r²SCAN gives CuSF (P-1) an elastic constant (C45) of 8.5 GPa, an elastic constant (C46) of 4.2 GPa and an elastic constant (C56) of -3.4 GPa. r2SCAN+rVV10 gives AlSnBrCl4 (C2/m) a hole mass (along b) of 0.74 m_e, a hole mass (at 9° from c) of 1.5 m_e and a hole mass (at 9° from the normal to the bc plane) of 3.6 m_e. r²SCAN predicts that Y2ReC2 (Pnma) has a field gradient Vzz (Re) of -43.9 ×10²¹ V/m², a field gradient's asymmetry (Re) of 0.69, a quadrupole coupling size (Re) of 2059 MHz and a highest NQR line (Re) of 574 MHz. r²SCAN predicts that Heusler ScPd2Al (Fm-3m) has a volume of 15.9 Å³ per atom.